First-principles data

| formula | space group | system | functional | result |
|---|---|---|---|---|
| barium zinc oxide | Cmcm | - | DFT-r2SCAN | averaged Ba self-IFC 109 N/m; averaged Zn self-IFC 171 N/m; averaged O self-IFC 131 N/m |
| O7SrV3 | Pnma | Sr 3d5/2 XPS peak | DFT-HSE06 | binding energy relative to the valence band maximum 130.76 eV |